Computed values

YLa₂SbO₇ (Imma) was studied in r2SCAN, where its √⟨u²⟩ per Cartesian component for La at 0 K equals 0.035 Å, its √⟨u²⟩ per Cartesian component for Y at 0 K equals 0.034 Å, its √⟨u²⟩ per Cartesian component for Sb at 0 K equals 0.028 Å and its √⟨u²⟩ per Cartesian component for O at 0 K equals 0.058 Å.
ullmannite-type NiSbSe was studied in r2SCAN, where its √⟨u²⟩ per Cartesian component for Ni at 0 K equals 0.042 Å, its √⟨u²⟩ per Cartesian component for Sb at 0 K equals 0.036 Å and its √⟨u²⟩ per Cartesian component for Se at 0 K equals 0.040 Å.